Simulation summary

formula & case & theory & remark & result \\
\hline
elementary step CH3CHC* + * → CH2CHC* + H* on C54-TiSi2(111) with Si termination & - & RPBE//rev-vdW-DF2 & not checked against measurements & reaction energy (each species adsorbed separately) 0.49 eV \\
Al(CH3CH(CH2)CH3)2Cl* → Al(CH3CH(CH2)CH3)Cl* + CH3CH(CH2)CH3* on the Al/Ni-terminated NiAl(110) surface & - & RPBE//rev-vdW-DF2 & this method puts whole depositions too far uphill & reaction energy (each species adsorbed separately) -0.02 eV \\
bare Cu(111) & reaction HfCp(NMe2)3 → C11H22HfN3* + H* (by C-H scission; HfCp(NMe2)3 = (cyclopentadienyl)tris(dimethylamido)hafnium) at a full inhibitor layer of trichloro(propyl)silane (bound by Si(nPr)Cl3 → SiC3H7Cl2* + Cl*; 2.0 per nm²), 1.48 nm² cell & r2SCAN+rVV10 & not checked against measurements; a product has no bond to the surface, and might desorb; the inhibitors move aside, over an unknown barrier & reaction energy (from the separated reactants to the adsorbed products) -0.39 eV \\
reaction O2* → 2 O* on Al-terminated RuAl(100) precovered with 16.7 O per nm² & slab cell with a surface area of 1.07 nm² & optB88-vdW//rev-vdW-DF2 & not checked against measurements; the surface itself rearranges; the layer rearranges into a lower form than its reference; it may split as it lands; the layer has a lower arrangement that the search missed & reaction energy (each species adsorbed separately) -8.08 eV \\
step from cyclo[C(C(CH2)(CH3))CHCHC(CH3)(O)CHCH]* and O* (initial state) to cyclo[C(C(CH)(CH3))CHCHC(CH3)(O)CHCH]* and OH* (final state) on the Ru(10-11) facet & - & optB88-vdW//rev-vdW-DF2 & not checked against measurements & reaction energy (each species adsorbed separately) 0.61 eV \\
surface reaction CH3CHCHC_ads → CH2CHCHC_ads + H_ads on TiN(100), N/Ti termination & - & optB88-vdW//rev-vdW-DF2 & not checked against measurements & reaction energy (each species adsorbed separately) 0.60 eV \\
surface reaction Mo(NH)(OH)(ads) → Mo(OH)N(ads) + H(ads) on the Mo/N-terminated (001) plane of β-Mo2N & - & rev-vdW-DF2 & this method puts whole depositions too far uphill & reaction energy (each species adsorbed separately) 0.20 eV \\
dissociation of Ir(acac)2* into Ir(CH3C(O)CC(CH3)O)(acac)* and H* on the Ir(111) surface & acac: acetylacetonate & rev-vdW-DF2 & this method puts whole depositions too far uphill & reaction energy (each species adsorbed separately) -0.80 eV \\
Si(100)-(2×1), with one H on each dimer atom & etch step F2(g) → F (on a further Si and a further Si) + F (on the site's own Si), with the surface's Si-Si parted (the first reaction of F2 near the Si-Ge dimer bond of (*Ge)2(*GeH)SiH; Ge in place of three of the site's Si neighbours), 1.18 nm² cell & HSE06-D3(BJ)//r2SCAN+rVV10 & not checked against measurements & reaction energy (from the separated reactants to the product) -5.87 eV \\
amorphous SiO2 with 4.1 OH per nm² & reaction O-H* + (O)2HfCl2* → (O)3HfCl* + HCl (later ligand exchange; following O-H* + HfCl4 → O-HfCl3* + HCl and then O-H* + O-HfCl3* → (O)2HfCl2* + HCl; the grafted Hf is bonded to two O and one OH of the surface), 1.45 nm² cell & rev-vdW-DF2//r2SCAN+rVV10 & not checked against measurements; one patch of a glass that a learned potential made & reaction energy (to the separated products) 1.17 eV; reaction energy (to the adsorbed products, before desorption) 0.59 eV; desorption energy of the gaseous product 0.58 eV \\
organosilica glass (SiCOH) with Si:CH3 = 3:2 (model composition Si27C18O45H54) & reaction Si-O + H2S → Si-SH + H-O of one molecule with one Si-O bond, attack at Si bearing 3 O and 1 C, leaving O attached to 2 Si with a bond angle of 134°, at one 1.64 Å bond selected for a low-energy product & r2SCAN+rVV10 & this method missed its lab check on reaction energies; the glass is a bond-switching model; includes a lasting rearrangement of the glass & reaction energy (from the free gas and the empty glass, negative if favourable) 0.17 eV \\
non-crystalline HfO2 with 6.7 surface OH groups per square nanometer & reaction C5H13O2Si* + H2O → C5H14O3Si + H* at a full inhibitor layer of trimethoxy(propyl)silane (bound by Si(nPr)(OMe)3 + H* → SiC5H13O2* + CH4O; 2.5 per nm²), in-plane cell area 1.19 nm² & ωB97M-V//r2SCAN+rVV10 & r2SCAN+rVV10 missed its lab check on layers' densities and losses; one patch of a glass that a learned potential made & reaction energy (from the separated reactants to the adsorbed products) -0.13 eV; reaction energy (from the separated reactants to the separated products) 1.27 eV; desorption energy of the gaseous product 1.41 eV \\
the reaction Mo(CH2CHCH2)(CH2CHCH)* → Mo(CH2CHCH2)* + CH2CHCH* on Mo(110) & - & optB88-vdW//rev-vdW-DF2 & this method puts whole depositions too far uphill & reaction energy (each species adsorbed separately) -0.02 eV \\
fluorinated rutile GeO2(110), with 5.6 terminal F and 5.6 bridging F per nm² & etch step *GeF2 + HCl(g) → *GeF2-Cl + H (on 1 O) (HCl splitting its H-Cl bond), at a site with one Ge that starts bonded to O at 1.84, O at 1.84, O at 1.86, O at 1.86, F at 1.92 and F at 1.92 Å, 1.07 nm² cell & r2SCAN+rVV10 & not checked against measurements; other bonds change too; sensitive to the slab's thickness; the product isn't quite the equation's & reaction energy (from the separated reactants to the product) 1.95 eV \\
SiCl2I* ⟶ SiCl2* + I* at the Si-terminated (011) facet of IrSi (lattice constants b < a < c) & - & optB88-vdW//rev-vdW-DF2 & not checked against measurements & reaction energy (each species adsorbed separately) -0.61 eV \\
bare Si0.5Ge0.5(100) slab whose surface dimers are buckled with p(2×2) periodicity & reaction GeH4 → GeH3* + H*, in-plane cell area 1.22 nm² & optB88-vdW//r2SCAN+rVV10 & not checked against measurements; one random arrangement of the alloy & reaction energy (from the separated reactants to the adsorbed products) -1.59 eV \\
Al2O3 (amorphous) & reaction Al-O + CH3OH → Al-OCH3 + H-O of one molecule with one Al-O bond, minimum encountered when sampling such bonds & r2SCAN on r2SCAN+rVV10 geometries & the same calculation in r2SCAN+rVV10 missed its lab check on reaction energies; a learned potential made the glass; the search is unsure in glasses with a metal; the attacked bond doesn't fully break & reaction energy (from the free gas and the empty glass, negative if favourable) 0.37 eV \\
bare TiC(100) surface & reaction H2 → H* + H*, in-plane cell area 1.21 nm² & r2SCAN+rVV10 & not checked against measurements & reaction energy (from the separated reactants to the adsorbed products, with the surface annealed) -1.02 eV \\
clean InAs(110) & reaction Si (adatom) + In (top layer) → Si (top layer) + In (adatom) (an adatom's exchange into the top layer), 1.57 nm² cell & rev-vdW-DF2//r2SCAN+rVV10 & not checked against measurements & reaction energy -1.29 eV \\
non-crystalline Ta2O5 with 4.7 surface OH groups per square nanometer & reaction O-H* + HfCp2Cl2 → O-Hf(C5H5)2Cl* + HCl (HfCp2Cl2 = dichlorobis(cyclopentadienyl)hafnium), in-plane cell area 1.27 nm² & rev-vdW-DF2//r2SCAN+rVV10 & not checked against measurements; one patch of a glass that a learned potential made; the slab has a lower form & reaction energy (from the separated reactants to the adsorbed products) -0.84 eV; reaction energy (from the separated reactants to the separated products) -0.45 eV; reaction energy (from the separated reactants to the separated products, with the surface annealed) -0.57 eV; desorption energy of the gaseous product 0.39 eV \\
cyclo[CH2CH2CH2CH2CHCH]_ads → cyclo[CH2CH2CH2CHCHCH]_ads + H_ads at the cobalt (0001) surface & - & optB88-vdW//rev-vdW-DF2 & not checked against measurements & reaction energy (each species adsorbed separately) -0.29 eV \\
amorphous Si3N4 with 4.3×10¹⁴ cm⁻² NH2 and 4.3×10¹⁴ cm⁻² NH & reaction NH2* + nPrCOOH → C4H7O2* + NH3 (nPrCOOH = butanoic acid), in-plane cell area 1.16 nm² & r2SCAN+rVV10 & not checked against measurements; its edge-sharing tetrahedra may be unusually reactive; one patch of a glass that a learned potential made; the slab has a lower form & reaction energy (from the separated reactants to the adsorbed products) -1.02 eV; reaction energy (from the separated reactants to the separated products) -0.78 eV; desorption energy of the gaseous product 0.24 eV \\
Ta(NH2)Cl5* → TaCl5* + NH2* on the N-terminated ε-TaN(10-11) surface & - & rev-vdW-DF2 & this method puts whole depositions too far uphill & reaction energy (each species adsorbed separately) -2.53 eV \\
reaction Ni(iPr-dad)* → Ni(CH3CH(CH3)NCHCNCH(CH3)CH3)* + H* on Si-terminated NiSi2(111) & iPr-dad: 1,4-diisopropyl-1,4-diazabutadiene & optB88-vdW//rev-vdW-DF2 & this method puts whole depositions too far uphill & reaction energy (each species adsorbed separately) 0.38 eV \\
the reaction SiClI* → SiCl* + I* on Si-terminated TaSi2(10-12) & - & RPBE//rev-vdW-DF2 & not checked against measurements; the surface itself rearranges & reaction energy (each species adsorbed separately) -0.72 eV \\
hydroxylated rutile SnO2(110) (4.7 terminal OH nm⁻², 4.7 bridging OH nm⁻²) & reaction O-H* + Sn(NMe2)4 → O-Sn(NMe2)3* + HNMe2 (first ligand exchange), in-plane supercell area 1.29 nm² & r2SCAN+rVV10 & not checked against measurements; other bonds change too; sensitive to the slab's thickness & reaction energy (from the separated reactants to the separated products) -1.04 eV; reaction energy (from the separated reactants to the adsorbed products, before desorption) -1.87 eV; desorption energy of the gaseous product 0.83 eV \\
surface reaction cyclo[CH(SiCl3)CHCHCHCH](ads) → Cp(ads) + SiCl3(ads) on Si-terminated TiSi(210) (b < c < a setting) & - & r2SCAN+rVV10//rev-vdW-DF2 & not checked against measurements & reaction energy (each species adsorbed separately) -1.66 eV \\
reaction N2H4* + F* → NH2NH* + HF* on the W(110) surface & - & RPBE//rev-vdW-DF2 & not checked against measurements & reaction energy (each species adsorbed separately) 0.22 eV \\
a-SiCN:H with 39 at.% H (modeled as Si36N22C28H54) & reaction Si-N + HBr → Si-Br + H-N of one molecule with one Si-N bond, local environment of one typical 1.76 Å bond: 1 H, 1 N and 2 C around the attacked Si, 3 Si around the departing N, with angles of 106° and 117° to the bond at the latter & PBE0-D3(BJ) on r2SCAN+rVV10 geometries & the same calculation in r2SCAN+rVV10 missed its lab check on reaction energies; the glass is a bond-switching model & reaction energy (from the free gas and the empty glass, negative if favourable) -1.06 eV \\
Si3H8* → SiH3SiH2SiH2* + H* on the Si-terminated tetragonal WSi2(112) surface & - & RPBE//rev-vdW-DF2 & not checked against measurements & reaction energy (each species adsorbed separately) -1.23 eV \\
surface-fluorinated monoclinic ZrO2(-111) (F coverage: 18.0 atoms/nm²) & ligand transfer F* + GaCl3 → Cl* + GaFCl2, which hands Cl to a top Zr atom (originally bonded to 5 F and 3 O), 1.33 nm² slab cell & HSE06-D3(BJ)//r2SCAN+rVV10 & not checked against measurements; other bonds change too; the starting site has a lower form; the surface is metastable, as it has a lower form & reaction energy (from the separated reactants to the separated products) 0.70 eV; reaction energy (from the separated reactants to the adsorbed products, before desorption) -0.68 eV; desorption energy of the gaseous product 1.39 eV \\
amorphous Si40O70 (SiOₓ, x = 1.75) & reaction Si-O + NH3 → Si-NH2 + H-O of one molecule with one Si-O bond, mean of representative bonds, n = 3 & r2SCAN+rVV10 & this method missed its lab check on reaction energies; the glass is a bond-switching model; at some sites the attacked bond doesn't fully break & reaction energy (from the free gas and the empty glass, negative if favourable) 1.10 eV \\